First-principles data

Q: What does r2SCAN give for Fe on Si's site at the perfect 60° dislocation in Si [Fd-3m] (Burgers vector 1/2⟨110⟩, line along ⟨110⟩, glide plane (111), core structure: glide set, with a 5/7 ring and its core atoms paired along the line, one defect per 15.4 Å of line)?
A: The distance from Fe to its nearest atom (in the bulk, charge -1) is 2.37 Å, the Löwdin charge of Fe (in the bulk, charge -1) is 0.96 e and the Hirshfeld moment of Fe (in the bulk, charge -1) is 3.45 μB.

Q: What does r2SCAN give for Fe on Al's site at the Al core of the 30° Shockley partial in AlAs [F-43m] (Burgers vector 1/6⟨112⟩, line along ⟨110⟩, glide plane (111), core structure: glide set, with its core atoms paired along the line, one defect per 16.1 Å of line)?
A: The distance from Fe to its nearest atom (at the core, charge +1) is 2.37 Å, the Löwdin charge of Fe (at the core, charge +1) is 0.99 e, the Hirshfeld moment of Fe (at the core, charge +1) is 3.42 μB, the distance of its best site from the core's centre (charge +1) is 0.6 Å and the excess Voronoi volume of its best site in the clean core (charge +1) is 0.9 %.